| Crystal | Case | Functional | Remark | Charge state stable throughout the band gap of amorphous InGaZn₄O₇ [e] |
|---|---|---|---|---|
| hydrogen interstitial near the heterointerface of an amorphous Al₂O₃ film on amorphous InGaZn₄O₇ | z = 1.1 Å into a-Al₂O₃ (z = 0 at interface 1), nearest bonded atoms 1 O at q = +1, 1 Ga and 1 Zn at q = -1 | TASK | one site in one model; shallow levels aren't counted | 1 |
| hydrogen interstitial near the heterointerface of an amorphous HfO₂ film on amorphous InGaZn₄O₇ | z = 1.6 Å into a-InGaZn₄O₇ (z = 0 at interface 2), nearest bonded atoms 1 O at q = +1, 1 Hf and 2 Zn at q = -1 | r2SCAN meta-GGA | one site in one model; shallow levels aren't counted | 1 |